Simulation summary

B3 AlAs
functional: GLLB-SC
directional harmonic mean hole mass ⟨1/m_h*⟩⁻¹: 0.278 m₀